{"compound": "otherwise adsorbate-free Si(001)(2×1)", "system": "band of the bend of GeH bonded to three Si (2 modes per cell) at the reacting site before the step Cl* + H* → HCl(g) (at neighbouring atoms of two dimers in one row (Si-Cl and Ge-H)), computational cell 2.4 nm² in area", "method": "PBEsol", "remark": "not checked against measurements", "infrared band strength per cell for out-of-plane polarisation [km/mol]": 0.1}